Computed values

With derived from G0W0 with the Bethe-Salpeter equation (from r²SCAN), we obtain for K2VO2(AsO4) in P1 a calculated distance of the optical gap E_opt from 3.9 eV of 0.64 eV.